Calculations on (001)-oriented monoclinic P21/c Hf<sub>0.5</sub>Zr<sub>0.5</sub>O<sub>2</sub> between two O-ended RuO<sub>2</sub>(100) electrodes, short-circuited (8 cation planes thick, ordered alloy, clamped to the polar phase's lattice, twofold axis a along the polar phase's long axis, rutile RuO2 strained to fit the film, abrupt single-domain model, at the narrower of its two interfaces) with r²SCAN+rVV10 (remark: not checked against measurements; the film reconstructed here) yield a Zr(film)–Ru(electrode) contacts per unit interface area of 7.6 per nm², a shortest distance from a film zirconium atom to an electrode ruthenium atom of 2.97 Å and an average Zr(film)–Ru(electrode) contact distance of 3.43 Å.
Calculations on a polar Pca2_1 Hf<sub>0.5</sub>Zr<sub>0.5</sub>O<sub>2</sub>(001) slab between two RuAl(110) electrodes held at the same potential (8 cation planes thick, ordered alloy, CsCl-type RuAl strained to fit the film, abrupt single-domain model, polarization counted from cubic fluorite, with 1/2 O removed and 1/2 N added for each outermost cation at its top interface, polarized away from the top interface, at the interface that the polarization points away from) with r²SCAN+rVV10 (remark: not checked against measurements) yield a Zr(film)–Ru(electrode) contacts per unit interface area of 5.0 per nm², a shortest distance from a film zirconium atom to an electrode ruthenium atom of 2.72 Å, an average Zr(film)–Ru(electrode) contact distance of 3.16 Å, a Hf(film)–Ru(electrode) contacts per unit interface area of 6.3 per nm², a shortest distance from a film hafnium atom to an electrode ruthenium atom of 2.76 Å and an average Hf(film)–Ru(electrode) contact distance of 3.27 Å.